Calculated properties

Calculations on Zr$_3$Ti$_2$Mn$_3$ in P6$_3$/mcm, #193 with DFT (r2SCAN) yield an E$_f$ of -0.1 eV atom⁻¹.